Simulation summary

PBEsol predicts that zinc blende Al0.83Sc0.17N with Y on 2.08% of the cation sites (stress-free, one quasi-random Al39Sc8YN48 cell) (remark: not checked against measurements) has a cell parameter a of 4.472 Å.
r²SCAN predicts that an O atom (bonded to 3 In and 1 Ga; 3.30 Å from the defect) at an O vacancy (charge +2; the missing O was bonded to 3 In; nearest metals In at 2.3 Å, In at 2.4 Å, In at 2.5 Å, In at 2.8 Å and Ga at 3.7 Å) in amorphous In-Ga mixed oxide with a molar In-to-Ga ratio of 3:1 (remark: not checked against measurements; a learned potential made the glass; without the cell's charged background, about 0.2 eV higher per unit of positive charge; with the core hole its sign may differ) has an initial-state O 1s core-level shift (CLS) from the mean O binding energy in the defect-free film of 0.22 eV and an O 1s BE shift (initial state only, same atom, defective minus pristine) of 0.21 eV.
HSE06 predicts that molecular N₂ trapped interstitially in an amorphous In/Ga/Zn oxide, In:Ga:Zn = 1:1:4 (site next to a void, relaxing at q = 0 to an N₂ molecule with one N–Zn bond of 2.34 Å and no metal bond on the other N, Fermi level at the CBM, referenced to gas-phase N₂) (remark: a learned potential made the glass; not checked against measurements; without dispersion; one site in one model) has a defect formation energy E^f[X^q] for q = 0 of 1.40 eV.
r2SCAN-D4//ωB97X-D3(BJ) predicts that the pre-reaction complex in the gas-phase reaction of MoCl₅ with Si(OH)(CH₃)(OSiH₃)₂ to give Mo(OSi(CH₃)(OSiH₃)₂)Cl₄ and HCl (doublet; second reactant: a molecular model of a silanol beside a methyl; surface modeled: a low-k organosilicate) (remark: not checked against measurements) has an enthalpy relative to the separated reactants at 298 K of -68.8 kJ/mol.
transition-state theory on r2SCAN+rVV10 gives the reaction Ru(EtCp)2 → C14H17Ru* + H* (by C-H scission; Ru(EtCp)2 = bis(ethylcyclopentadienyl)ruthenium) at a full inhibitor layer of 3-hexyne (bound by hexyne → C6H9* + ½ H2; 3.4 per nm²), less one molecule per cell, on bare Co(0001) (1.47 nm² cell, gas at 10 Pa) (remark: not checked against measurements; with estimated vibrations) an E_a(from adsorbed state, 250 °C) in the Arrhenius rate law of 0.88 eV, a log10 A (s⁻¹), reaction from the adsorbed state, 250 °C of 13.1, a log10 of the rate constant from the adsorbed state in s⁻¹ at 250 °C of 4.6, a log k_b (base 10, backward reaction, s⁻¹) at 250 °C of 5.5 and a log10 of the reactive uptake coefficient at 250 °C of -6.8.
PBEsol gives Cu substituting for Al at the Σ3 (111)[1-10] symmetric tilt grain boundary in CsCl-type IrAl (one solute atom per 0.62 nm²) (remark: not checked against measurements; the fracture surfaces are metastable) a change in Griffith work of interfacial separation per solute atom (Rice-Wang, negative if embrittling), solute kept at the site where cleavage finds it of 0.28 eV.
LAK gives O_i in an a-HfO₂ stack with TaN(001) electrodes on both sides (3.3 Å deep in the electrode from interface 1, areal density 8.0×10¹³ cm⁻²) (remark: one site in one model; includes a wider rearrangement of the stack; not checked against measurements) a formation energy at the metal gate Fermi level, chemical potential from O₂ molecules of -1.11 eV.
r2SCAN+rVV10 predicts that a free-standing (01-12)-cut membrane of corundum-structured Ga₂O₃ (R-3c) comprising 8 cationic layers (orientation given for a 5.0 × 5.0 × 13.4 Å bulk cell, each surface carrying 1 adsorbed H₂O per 27 Å²) (remark: not checked against measurements; sensitive to the arrangement of H; the k-mesh can miss a band edge) has a depth of the bulk conduction band minimum below the mean vacuum level of the two faces of 3.57 eV.
G₀W₀@r2SCAN + r2SCAN relaxation energies gives a Si dopant on a Zr site in TiZrPb₂O₆ (R3m) (remark: the host's gap is unsure; the carriers probably lie mostly on the host's atoms; not converged with the cell's size; not checked against measurements) a (2+/0) level relative to the valence band maximum of 0.42 eV.
CCSD(T)//ωB97X-D3(BJ) gives gaseous TiFCl (name: chlorofluorotitanium) a vertical IE of 8.20 eV.
PBEsol on r2SCAN+rVV10 geometries predicts that a Pca2_1 Hf₀.₅Zr₀.₅O₂ (111) slab in vacuum (5 cation layers) (polar c axis, layer-by-layer Hf/Zr ordering, 1 adsorbed H₂O per face per 45 Å² surface unit cell) (remark: not checked against measurements) has an E(parent bulk) − E(monoclinic P21/c bulk) of 55.2 meV per cation.
HSE06 ΔSCF predicts that an N atom (bonded to 2 Si at 1.68 to 1.70 Å and 1 Hf at 2.13 Å; 0.5 Å into the amorphous SiO2 from the SiO2/HfO2 interface nearest the channel's lower face) in a stack of HfO₂/SiO₂/Si(001) structure with nitridation of the SiO₂ layer (remark: atoms' shifts narrowly missed their lab check; one small model of the interface) has a N 1s peak position in binding energy (zero at the Si VBM, one-point experimental calibration) of 396.46 eV.